Simulation summary

Q: What does DFT-PBEsol give for carbon diffusion along the (11-24)[1-100] symmetric tilt grain boundary in hexagonal close-packed ruthenium (remark: the same calculation in r2SCAN missed its lab check)?
A: The relative energy of substitutional C, referenced to the most stable C state there is 1.22 eV and the energy penalty for interstitial occupancy by C relative to its most stable state there is 0.00 eV.

Task: estimate the DFT-r2SCAN result for C diffusion along the Σ11 (113)[1-10] symmetric tilt grain boundary in bcc Mo (remark: this method missed its lab check).
Answer: relative energy of substitutional C, referenced to the most stable C state there 2.00 eV and energy penalty for interstitial occupancy by C relative to its most stable state there 0.00 eV

Q: What does DFT-PBEsol give for intergranular carbon diffusion along the Σ3(112)[1-10] symmetrical tilt boundary in fcc iridium (remark: the same calculation in r2SCAN missed its lab check)?
A: The relative energy of substitutional C, referenced to the most stable C state there is 1.22 eV and the energy penalty for interstitial occupancy by C relative to its most stable state there is 0.00 eV.

Q: What does DFT-PBEsol give for C diffusion along the coincidence interface of Rh(111) with bcc Ta(110) (6:5 coincidence cell, rotation angle 19.5°, Ta strained by -0.4% and -2.4%) (remark: the same calculation in r2SCAN missed its lab check; an idealized interface; metastable, as the host can rebuild around the defect)?
A: The relative energy of substitutional C, referenced to the most stable C state there is 1.90 eV.